{"formula": "the aqueous reaction CH3C(O)OOH + Si(OH)3(Si(SiH3)3) → CH3COOH + Si(OH)3(OSi(SiH3)3)", "case": "undissociated molecules at 1 mol/L in pure water, no explicit solvent", "xc": "ωB97M-V/C-PCM//B3LYP-D4", "remark": "checked against only a few measurements", "reaction Gibbs energy Δ_rG at 25 °C [kJ/mol]": -510.8}
{"formula": "reaction of S(O)2(OH)(OOH) with SiH3(GeH3) in water to give H2SO4 and GeH2(OH)(SiH3)", "case": "solutes in molecular (undissociated) form, 1 M in pure water, implicit solvation only", "xc": "r2SCAN-D4/SMD//B3LYP-D4", "remark": "checked against only a few measurements", "reaction Gibbs energy Δ_rG at 25 °C [kJ/mol]": -360.9}
{"formula": "reaction of CH3C(O)OOH with SiF2(OH)(GeH3) in water to give CH3COOH and SiF2(OH)(OGeH3)", "case": "solutes in molecular (undissociated) form, 1 M in pure water, implicit solvation only", "xc": "LC-ωPBE-D3(BJ)/SMD//B3LYP-D4", "remark": "checked against only a few measurements", "reaction Gibbs energy Δ_rG at 25 °C [kJ/mol]": -469.4}
{"formula": "reaction of CH3C(O)OOH with SiF(OH)2(CH3) in water to give CH3COOH and SiF(OH)2(OCH3)", "case": "solutes in molecular (undissociated) form, 1 M in pure water, implicit solvation only", "xc": "ωB97M-V/SMD//B3LYP-D4", "remark": "checked against only a few measurements", "reaction Gibbs energy Δ_rG at 25 °C [kJ/mol]": -324.0, "electronic reaction energy [kJ/mol]": -333.6}
{"formula": "reaction between H2O2 and In(OH)2(NHInF2(H2O))(H2O) in water yielding InF2(OOH)(H2O) and In(OH)2(NH2)(H2O)", "case": "solutes in molecular (undissociated) form, 1 M in pure water, implicit solvation only", "xc": "ωB97M-V/SMD//B3LYP-D4", "remark": "checked against only a few measurements", "reaction Gibbs energy Δ_rG at 25 °C [kJ/mol]": 24.3, "electronic reaction energy [kJ/mol]": 40.4}
{"formula": "reaction H2O2 + Si(OH)3(OSiF2(OH)) → SiF2(OH)(OOH) + Si(OH)4 in aqueous solution", "case": "solutes in molecular (undissociated) form, 1 M in pure water, implicit solvation only", "xc": "ωB97M-V/C-PCM//B3LYP-D4", "remark": "checked against only a few measurements", "reaction Gibbs energy Δ_rG at 25 °C [kJ/mol]": 32.8}
{"formula": "reaction of HF with Si(OH)2(OSiH3)(CH2CH2CH2NH2) in water to give SiF(OH)2(CH2CH2CH2NH2) and SiH3(OH)", "case": "solutes in molecular (undissociated) form, 1 M in pure water, implicit solvation only", "xc": "r2SCAN-D4/SMD//B3LYP-D4", "remark": "checked against only a few measurements; the continuum hydrates HF too weakly", "reaction Gibbs energy Δ_rG at 25 °C [kJ/mol]": -37.7}
{"formula": "reaction of Si(CH3)2(OSiH3)(CH2CH2CF3) with HF in water to give SiF(CH3)2(CH2CH2CF3) and SiH3(OH)", "case": "solutes in molecular (undissociated) form, 1 M in pure water, implicit solvation only", "xc": "LC-ωPBE-D3(BJ)/SMD//B3LYP-D4", "remark": "checked against only a few measurements; the continuum hydrates HF too weakly", "reaction Gibbs energy Δ_rG at 25 °C [kJ/mol]": -29.3}
{"formula": "reaction of NH2OH with GeH(OH)2(SiH3) in water to give GeH(OH)2(ONH2) and SiH4", "case": "solutes in molecular (undissociated) form, 1 M in pure water, implicit solvation only", "xc": "DLPNO-CCSD(T)/CBS//B3LYP-D4 plus ωB97M-V/SMD solvation", "remark": "checked against only a few measurements", "reaction Gibbs energy Δ_rG at 25 °C [kJ/mol]": -27.5}
{"formula": "aqueous reaction H2O + H16Ge10 (SMILES [GeH2]1[GeH]2[GeH2][GeH]3[GeH2][GeH]1[GeH2][GeH]([GeH2]2)[GeH2]3) → H18Ge10O (SMILES [OH][GeH2][GeH]1[GeH2][GeH]2[GeH2][GeH2][GeH2][GeH]([GeH2]1)[GeH2]2)", "case": "solutes in molecular (undissociated) form, 1 M in pure water, implicit solvation only", "xc": "ωB97M-V/C-PCM//B3LYP-D4", "remark": "checked against only a few measurements", "reaction Gibbs energy Δ_rG at 25 °C [kJ/mol]": 55.0}
{"formula": "aqueous reaction HF + H16GeSi9 (SMILES [SiH2]1[SiH]2[SiH2][SiH]3[SiH2][SiH]1[SiH2][SiH]([SiH2]2)[GeH2]3) → H17FGeSi9 (SMILES F[SiH]1[SiH2][SiH]2[SiH2][SiH]([GeH3])[SiH2][SiH]([SiH2]1)[SiH2]2)", "case": "solutes in molecular (undissociated) form, 1 M in pure water, implicit solvation only", "xc": "ωB97M-V/C-PCM//B3LYP-D4", "remark": "checked against only a few measurements", "reaction Gibbs energy Δ_rG at 25 °C [kJ/mol]": -42.1}
{"formula": "reaction of HF with SiF3(CH2OH) in water to give CH3OH and SiF4", "case": "solutes in molecular (undissociated) form, 1 M in pure water, implicit solvation only", "xc": "DLPNO-CCSD(T)/CBS//B3LYP-D4 plus ωB97M-V/SMD solvation", "remark": "checked against only a few measurements; the continuum hydrates HF too weakly", "reaction Gibbs energy Δ_rG at 25 °C [kJ/mol]": -128.4}